{"compound": "hydroxylated (101) face of α-cristobalite SiO2 with 4.9 OH nm⁻² present as single silanols", "system": "band of the O-H stretch of OH bonded to Hf (the 3rd highest in wavenumber of 3 such; one mode per cell) at the reacting site before the step Hf-O-H* + TiCl4 → Hf-O-TiCl3* + HCl (earlier: HfCl4 binds at O-H and loses Cl as HCl, then H2O replaces the grafted group's Cl with OH, releasing HCl (three times)), cell area 1.6 nm²", "method": "DFT-PBEsol", "mean length of the bonds involved in the stretch [angstrom]": 0.973}